Simulation summary

formula, space group, system, method, remark, result
Ba8RhPtAg2, "P2/m, No. 10", "neutral silver vacancy, 24-atom simulation cell", r2SCAN+SOC, -, mean density of states in a window of roughly ±0.4 eV centred on EF 0.680 states/eV per atom
Sn2GeTe4, "P-1, No. 2", "neutral germanium vacancy, 35-atom simulation cell", DFT (r2SCAN), -, mean density of states in a window of roughly ±0.4 eV centred on EF 0.381 states/eV per atom
Sc3PtZn3Si2, "P31m, No. 157", "neutral scandium vacancy, 27-atom simulation cell", DFT (r2SCAN), -, mean density of states in a window of roughly ±0.4 eV centred on EF 0.407 states/eV per atom
YPd8Cu4, "C2/m, No. 12", -, DFT-PBEsol, -, mean density of states in a window of roughly ±0.4 eV centred on EF 0.875 states/eV per atom
CoCuAl2, "Fm-3m, No. 225", "neutral cobalt vacancy, 32-atom simulation cell", DFT-PBEsol, -, mean density of states in a window of roughly ±0.4 eV centred on EF 0.490 states/eV per atom
TiNbCN, P-6m2, -, DFT-PBEsol, -, mean density of states in a window of roughly ±0.4 eV centred on EF 0.476 states/eV per atom
Ti2Co3Ni, R-3m, "Zr substituting for Ti, 1 in 8", DFT-PBEsol, -, mean density of states in a window of roughly ±0.4 eV centred on EF 1.335 states/eV per atom; spin polarisation in the vicinity of the Fermi level -13.69 %; total magnetization of the cell 5.028 Bohr magnetons; max. atomic spin moment ms 0.498 Bohr magnetons
MgNi2O4, C2/m, "Zn substituting for Ni (site 1 of 3), 1 in 8", DFT-PBEsol, "doubtful: the average over energy may be far from the value at the Fermi level itself, and can even change the other way", mean density of states in a window of roughly ±0.4 eV centred on EF 0.364 states/eV per atom
scandium monotelluride, "P63/mmc, No. 194", -, r2SCAN+SOC, -, mean density of states in a window of roughly ±0.4 eV centred on EF 0.650 states/eV per atom
V15Al, "Pm-3m, No. 221", -, hybrid DFT (HSE06), -, mean density of states in a window of roughly ±0.4 eV centred on EF 1.044 states/eV per atom
HfC2, Cmmm, -, DFT-PBEsol, -, mean density of states in a window of roughly ±0.4 eV centred on EF 0.176 states/eV per atom
TaSiGe, "P3112, No. 151", -, DFT-PBEsol, -, mean density of states in a window of roughly ±0.4 eV centred on EF 0.309 states/eV per atom; G_VRH 132.2 GPa; VRH-averaged elastic modulus E 318.8 GPa; formation energy referenced to the P6422 phases of TaSi2 and TaGe2 22.91 meV atom⁻¹; Hill-averaged Poisson ratio 0.206; longitudinal sound speed in the polycrystalline material 5.870 km s⁻¹